First-principles data

| Crystal | Symmetry | Functional | K0 [GPa] |
|---|---|---|---|
| cubic TiTc₂Te | Fm3̄m | DFT (r2SCAN) | 221 |
| TaV3O10 | P1 | r2SCAN+U | 121 |
| monoclinic Mg₉HfV₃O₁₄ | Pm | r2SCAN+U | 145 |
| cubic LiHf₂S₄ | Fd3̄m | DFT (r2SCAN) | 66 |